{"formula": "α-sodium aluminum dioxide", "xc": "r2SCAN", "ΔHf [eV per atom]": -2.8, "experiment": "NaAlO2 (Pna21): formation enthalpy -1136 kJ/mol, or -2.9434 eV/atom (298 K)"}
{"formula": "CsTaSe₃", "sg": "#194", "xc": "HSEsol", "ΔHf [eV per atom]": -1.1}
{"formula": "SrTcO₃", "sg": "#62", "xc": "HSE06", "ΔHf [eV per atom]": -2.3}
{"formula": "Al₂MoTe₄", "sg": "#11", "xc": "r2SCAN+rVV10", "ΔHf [eV per atom]": -0.4}
{"formula": "Ba₂OsC₂", "sg": "#164", "xc": "r2SCAN", "ΔHf [eV per atom]": 0.0}
{"formula": "ZrMnPd₆", "sg": "#123", "xc": "r2SCAN", "ΔHf [eV per atom]": -0.6}
{"formula": "YNbPd₂Se₅", "sg": "#8", "xc": "r2SCAN+rVV10", "ΔHf [eV per atom]": -1.0}
{"formula": "CoC", "sg": "P63/mmc", "xc": "r2SCAN+rVV10", "ΔHf [eV per atom]": 0.6}